Compound, Symmetry, Case, Method, Remark, Surface energy [J/m²]
ordered Ta0.5Nb0.5Re, "Fm-3m, No. 225", (111) facet, r²SCAN, -, 3.61
Na2CaCrRe2B6P12, Cm, "(101) surface, no spin", r²SCAN, may be polar, 1.55
ordered In0.25Ga1.75O3, "P-1, No. 2", (110) facet, r²SCAN, -, 0.61
Y3O, R-3c, (11-23) surface, r²SCAN, -, 0.94
Fe2CoRu, "Fm-3m, No. 225", (100) facet, r²SCAN, -, 2.86
Ni2Ge, Pnma, "(100) surface, no spin", r²SCAN, -, 1.37
Cs2Se2S, Pmn21, (110) surface, r²SCAN, -, 0.16
Tl2In3Ga3Te14, "I-4, No. 82", (112) facet, r²SCAN, -, 0.21